DFT results

harmonic transition-state theory on optB88-vdW//rev-vdW-DF2 run on reaction Ru(CH2CHCHCH2)(PhEt)* → Ru(cyclo[C(CHCH3)CHCHCHCHCH])(CH2CHCHCH2)* + H* on Ru(0001) precovered with 3.8 NH per nm², 1.59 nm² cell, PhEt: ethylbenzene (remark: the same calculation in rev-vdW-DF2 missed its lab check on clean surfaces' barriers; may be too fast, as any rise to the separated fragments isn't counted) finished: 200 °C forward rate constant, log10(k/s⁻¹) = 12.0, 300 °C forward rate constant, log10(k/s⁻¹) = 12.1, 400 °C forward rate constant, log10(k/s⁻¹) = 12.2, log10 of the reactive sticking probability at 300 °C, assuming no blocking by the layer = 0.0
harmonic transition-state theory on RPBE//rev-vdW-DF2 run on the reaction CH2* → CH* + H* on Mo(321) finished: 200 °C forward rate constant, log10(k/s⁻¹) = 8.7, 300 °C forward rate constant, log10(k/s⁻¹) = 9.4, 400 °C forward rate constant, log10(k/s⁻¹) = 9.9, log10 of the reverse reaction rate per site in s⁻¹ at unit coverages and 300 °C = 3.8